Calculated properties

Compound  Symmetry  System  observed  Theory  Remark  Result
C2H4O2SSe  Pc  -  -  rVV10  without LO-TO splitting  highest-frequency Γ mode without LO–TO splitting 3108 cm-1
Ni12MgSi3  P4/mmm  -  -  PBEsol+SOC  -  density of states N(E) averaged over approximately EF ± 0.4 eV 0.872 states/eV per atom; largest single-site spin moment (m_max) 0.196 μB; magnitude of the largest atomic orbital magnetic moment 0.011 μB
famatinite-type Cu3AsSe4  -  +1% biaxial strain parallel to (110)  unstrained Cu3AsSe4 (I-42m): density 5.61 g/cm³; unstrained Cu3AsSe4 (tetragonal, sphalerite-like, I-42m): a = 5.57, c = 10.957 Å  r2SCAN  -  cell parameter a 5.570 Å; unit-cell parameter c 11.17 Å; theoretical density 5.574 g/cm³; mean nearest-neighbor separation 2.400 Å; minimum first-shell coordination distance d_min of Se 2.388 Å; distance from Se to its farthest first-shell neighbor 2.472 Å
Mg2BO3F  R-3c  -  -  B3LYP  -  second-order elastic constant C33 86.00 GPa; second-order elastic constant C44 7.36 GPa; Poisson's ratio (Voigt–Reuss–Hill average) 0.373
Bi2Lu2Cs2S  I4/mmm  +1.6% strain applied along the [100] axis  -  r2SCAN  -  unit-cell parameter c 19.79 Å; theoretical density 6.585 g/cm³; mean nearest-neighbor separation 3.071 Å; minimum first-shell coordination distance d_min of S 2.581 Å; distance from S to its farthest first-shell neighbor 2.631 Å; mean lateral strain ε_lat -0.284 %
HfRuGe  Ima2  -  -  r2SCAN-L  -  density of states N(E) averaged over approximately EF ± 0.4 eV 0.374 states/eV per atom
Ta5AgIn4  P4/mmm  -  -  LDA  -  density of states N(E) averaged over approximately EF ± 0.2 eV 0.594 states/eV per atom
Co2Si3  P-4c2  -  -  PBEsol  -  average volume per atom 11.8 Å3/atom
Re3Ir  Pm-3m  +2% biaxial strain in the (001) plane  -  HSE06  -  density of states N(E) averaged over approximately EF ± 0.2 eV 0.506 states/eV per atom; avg. Fermi velocity vF 7.710 10⁵ m/s; mean in-plane stress (negative in compression) 10.90 GPa
Bi5SnBa2  I4mm  keeping the Ba2AlBi5 lattice  -  HSE06  -  computed energy band gap 0.00 eV
Y3GaO6  Cmc21  +0.8% uniaxial strain along [100]  -  r2SCAN  -  conduction-band effective mass 0.48 m₀
N3Cl  Cmc2_1  at p = 4 GPa  -  r2SCAN+D3(BJ)  -  hole effective mass (harmonic mean over directions) 5.415 m₀